Q: What does r2SCAN+rVV10 give for vacancy-compensated ZrO2:Y (space group P42/nmc, 12.5 at.% Y on a cation basis, 3.12% of O sites empty, dopants successively filling neighboring cation planes ⊥ b of the polar phase) (unstrained Zr28Y4O62 supercell) (remark: this method missed its lab check; the polar phase is strongly distorted)?
A: The energy relative to the polar orthorhombic Pca2_1 phase is -20.1 meV per formula unit.

Q: What does HSE06 on r2SCAN+rVV10 geometries give for non-polar orthorhombic (Pbcn) HfO2 with C on 3.12% of the cation sites (stress-free, one quasi-random Hf31CO64 cell) (remark: not checked against measurements)?
A: The energy relative to the polar orthorhombic Pca2_1 phase is 29.8 meV per formula unit.

Task: estimate the DFT-PBEsol result for antipolar orthorhombic (Pbca) Hf0.5Zr0.5O2 where Y occupies 6.25% of the cation sites and the O sublattice has 1.56% compensating and 3.12% uncompensated vacancies (fully relaxed Hf15Zr15Y2O61 supercell, one special quasi-random structure) (remark: not checked against measurements).
Answer: energy relative to the polar orthorhombic Pca2_1 phase -10.2 meV per formula unit

Q: What does DFT-PBEsol give for monoclinic (P21/c) Hf0.5Zr0.5O2 with La on 12.5% and Ce on 6.25% of cation sites and compensating vacancies on 3.12% of O sites (fully relaxed Hf13Zr13La4Ce2O62 supercell, one special quasi-random structure) (remark: not checked against measurements; the polar phase is strongly distorted)?
A: The energy relative to the polar orthorhombic Pca2_1 phase is 25.5 meV per formula unit.

Task: estimate the DFT (LDA) result for Y,Si-codoped t-ZrO2 (P42/nmc) with 12.5% Y and 6.25% Si on the cation sublattice and 3.12% of O sites vacant for charge compensation (fully relaxed Zr26Y4Si2O62 supercell, one special quasi-random structure) (remark: the same calculation in r2SCAN+rVV10 missed its lab check).
Answer: energy relative to the polar orthorhombic Pca2_1 phase -84.8 meV per formula unit

Task: estimate the DFT (LDA) result for monoclinic (P21/c) HfO2 with La on 3.12% and Sc on 3.12% of cation sites and compensating vacancies on 1.56% of O sites (fully relaxed Hf30LaScO63 supercell, one special quasi-random structure) (remark: not checked against measurements).
Answer: energy relative to the polar orthorhombic Pca2_1 phase -33.4 meV per formula unit

Task: estimate the DFT-r2SCAN result for Al,Ge-codoped t-ZrO2 (P42/nmc) with 12.5% Al and 6.25% Ge on the cation sublattice and 3.12% of O sites vacant for charge compensation (fully relaxed Zr26Al4Ge2O62 supercell, one special quasi-random structure) (remark: the same calculation in r2SCAN+rVV10 missed its lab check; the polar phase is strongly distorted; the tetragonal cell is distorted, and is tetragonal only on average).
Answer: energy relative to the polar orthorhombic Pca2_1 phase -106.3 meV per formula unit

Q: What does DFT-r2SCAN give for monoclinic HfO2, space group P21/c, doped with manganese (9.38% of cation sites) and containing 4.69% compensating oxygen vacancies (fully relaxed Hf29Mn3O61 supercell, one special quasi-random structure) (remark: not checked against measurements; the polar phase is strongly distorted)?
A: The energy relative to the polar orthorhombic Pca2_1 phase is -44.7 meV per formula unit.

Task: estimate the r2SCAN+rVV10 result for tetragonal (P42/nmc) HfO2 with La on 3.12% of the cation sites and Nb on 3.12% of the cation sites (stress-free, one quasi-random Hf30LaNbO64 cell) (remark: this method missed its lab check; the tetragonal cell is distorted, and is tetragonal only on average).
Answer: energy relative to the polar orthorhombic Pca2_1 phase 62.5 meV per formula unit

Q: What does r2SCAN+rVV10 give for Gd,Sc-codoped t-ZrO2 (P42/nmc) with 6.25% Gd and 6.25% Sc on the cation sublattice and 3.12% of O sites vacant for charge compensation (fully relaxed Zr28Gd2Sc2O62 supercell, one special quasi-random structure) (remark: this method missed its lab check; a more distorted form of the stress-free polar phase is lower)?
A: The energy relative to the polar orthorhombic Pca2_1 phase is -22.4 meV per formula unit.

Task: estimate the r2SCAN+rVV10 result for (Y, Ta) co-doped monoclinic Hf0.5Zr0.5O2 (P21/c) with 12.5% Y and 12.5% Ta on the cation sites (fully relaxed Hf12Zr12Y4Ta4O64 supercell, one special quasi-random structure) (remark: not checked against measurements).
Answer: energy relative to the polar orthorhombic Pca2_1 phase -21.9 meV per formula unit

Q: What does DFT-PBEsol give for t-phase ZrO2 (P42/nmc) with 9.38% Ni (cation-site basis) and 4.69% compensating O vacancies (O-site basis) (fully relaxed Zr29Ni3O61 supercell, one special quasi-random structure) (remark: the same calculation in r2SCAN+rVV10 missed its lab check)?
A: The energy relative to the polar orthorhombic Pca2_1 phase is -35.8 meV per formula unit.

Task: estimate the DFT-r2SCAN result for tetragonal (P42/nmc) Hf0.5Zr0.5O2 co-doped with 3.12 at.% La and 3.12 at.% Ta (cation basis) (fully relaxed Hf15Zr15LaTaO64 supercell, one special quasi-random structure) (remark: the same calculation in r2SCAN+rVV10 missed its lab check; the tetragonal cell has distorted in this method).
Answer: energy relative to the polar orthorhombic Pca2_1 phase 45.4 meV per formula unit

Q: What does DFT-PBEsol give for t-phase HfO2 (P42/nmc) with 12.5% Sm (cation-site basis) and 3.12% compensating O vacancies (O-site basis) (fully relaxed Hf28Sm4O62 supercell, one special quasi-random structure) (remark: the same calculation in r2SCAN+rVV10 missed its lab check; the tetragonal cell is distorted, and is tetragonal only on average; nearer to cubic than to tetragonal)?
A: The energy relative to the polar orthorhombic Pca2_1 phase is -15.6 meV per formula unit.

Q: What does DFT-r2SCAN give for antipolar orthorhombic (Pbca) HfO2 doped with 9.38 cat.% Ca, charge-compensated by oxygen vacancies on 4.69% of the O sites (fully relaxed Hf29Ca3O61 supercell, one special quasi-random structure) (remark: not checked against measurements; the polar phase is strongly distorted; a more distorted form of the stress-free polar phase is lower)?
A: The energy relative to the polar orthorhombic Pca2_1 phase is -14.6 meV per formula unit.

Task: estimate the HSE06 on r2SCAN+rVV10 geometries result for Y,F-codoped t-ZrO2 (P42/nmc) with 6.25% Y on the cation sublattice and 3.12% F on the anion sublattice (fully relaxed Zr30Y2O62F2 supercell, one special quasi-random structure) (remark: the same calculation in r2SCAN+rVV10 missed its lab check).
Answer: energy relative to the polar orthorhombic Pca2_1 phase 31.6 meV per formula unit